DFT results

DFT (r2SCAN) gives CrNiSi (Pnma) a theoretical density of 6.25 g/cm3, an energy relative to the most stable decomposition products of -62 meV atom⁻¹, an energy of cohesion of 4.69 eV/atom and a density of states at the Fermi level of 0.45 per eV per atom.
hybrid DFT (HSE06) gives sulvanite-type Cu$_3$TaTe$_4$ a calculated energy gap of 1.79 eV.
DFT (r2SCAN) gives Mg$_3$Ga$_2$Se$_6$ (R3) a heat of formation of -1.09 eV/atom.
DFT (r2SCAN) gives CuNi3O6 (P-1) (remark: the magnetic order is undecided) a largest local moment of 0.79 Bohr magnetons, a magnetization of 0.11 T and a magnitude of the spin polarization at the Fermi level of 100 %.
AFQMC on cohesion (with the RPA's size correction) gives Ag$_2$CdSiTe$_4$ (I$\bar{4}$2m) an E$_{coh}$ (AFQMC) of 2.847 eV/atom and a ratio of the correlation contribution to the total cohesive energy of 52 %.
derived from the RPA on the spins' coupling (on r²SCAN+U's orbitals) gives Ca$_3$CoNb$_2$O$_9$ (P2$_1$/c) (remark: too small to rank the orders) a ΔE$_{RPA}$ = E(FM) − E(lowest antiparallel order) of 1.1 meV per magnetic atom.
DFT (r2SCAN) gives Sc$_2$Ni$_{12}$P$_7$ (P$\bar{6}$) a theoretical density of 6.82 g/cm3, an energy relative to the most stable decomposition products of -27 meV atom⁻¹, an energy of cohesion of 4.97 eV/atom and a density of states at the Fermi level of 0.52 per eV per atom.
r²SCAN+rVV10 predicts that PCl2F (Pnma) has a theoretical density of 2.09 g/cm3, an energy relative to the most stable decomposition products of 39 meV atom⁻¹ and an energy of cohesion of 3.16 eV/atom.
rev-vdW-DF2 gives ThTe$_5$ (Cmcm) a volume per atom of 37.9 Å^3/atom.
r²SCAN+rVV10 predicts that beta-GaO(OH) (Pmn2$_1$) has an elastic shear modulus of 106 GPa and a modulus of elasticity in tension of 260 GPa.
DFT (r2SCAN) gives the CuSc$_5$S$_8$(100) surface (F$\bar{4}$3m) a surface energy σ of 0.46 J/m².
DFT-PBEsol predicts that Ti4NbBi4 (I4/m) has a volume per atom of 22.2 Å^3/atom.